compound	symmetry	system	method	remark	surface formation energy with respect to the bulk and H2 molecules [J m⁻²]
R8 Si(10-10) slab	-	3.4 Å film, hydrogen-capped	PW91	doubtful: it includes the strain energy of another functional's geometry	-0.103
SnGe	P63mc	(10-10) surface, 11.1 Å film, hydrogen-capped	PET-OMat-S (machine-learned potential)	-	0.308
SnSi3	P2/m	(100) surface, 11.4 Å film, hydrogen-capped	PBEsol	-	0.251
ordered Sn0.25Si0.25Ge0.5(110) slab	I-42d, no. 122	8.3 Å film, hydrogen-capped	PBEsol	doubtful: it includes the strain energy of another functional's geometry	0.358
diamond-cubic Ge	Fd-3m	(111) surface, 19.7 Å film, hydrogen-capped	PBE	-	0.312
ordered Si0.5Ge0.5(100) slab	Pmma, no. 51	7.9 Å film, hydrogen-capped	PBEsol	-	0.262
zinc-blende SnC(110) slab	-	8.9 Å film, hydrogen-capped	PBEsol	-	-0.217
SnSi2Ge3(11-20) slab	P3m1, no. 156	8.1 Å film, hydrogen-capped	PET-OMAD-S (machine-learned potential)	-	0.206
ordered Si0.25Ge0.75(11-20) slab	P3m1, no. 156	8.0 Å film, hydrogen-capped	PET-OMat-S (machine-learned potential)	-	0.205
ordered Ge0.25Si0.75(001) slab	C2/m, no. 12	6.7 Å film, hydrogen-capped	vdW-DF-cx	doubtful: it includes the strain energy of another functional's geometry	0.707
wurtzite SiC(10-10) slab	-	5.4 Å film, hydrogen-capped	PBE+D3	doubtful: it includes the strain energy of another functional's geometry	0.092
diamond (C)	-	(110) face, 16.4 Å film, hydrogen-capped	PBEsol	doubtful: it includes the strain energy of another functional's geometry	-0.804
Si3Ge2Sn(010) slab	Imm2, no. 44	4.0 Å film, hydrogen-capped	MACE-MPA-0 (machine-learned potential)	-	0.124
ordered Ge0.8Si0.2(100) slab	C2/m, no. 12	11.5 Å film, hydrogen-capped	SevenNet-0 (machine-learned potential)	-	0.251
ordered Si0.5Sn0.5(010) slab	Cm, no. 8	4.2 Å film, hydrogen-capped	PET-MAD-S 1.6 (machine-learned potential)	-	0.358
diamond-cubic Sn(110) slab	-	11.8 Å film, hydrogen-capped	r²SCAN	-	0.496
GeSi5(100) slab	Imm2, no. 44	3.9 Å film, hydrogen-capped	PET-OMat-S (machine-learned potential)	-	0.101
SnSi2(110) slab	Imma, no. 74	9.7 Å film, hydrogen-capped	PET-OMAD-S (machine-learned potential)	-	0.180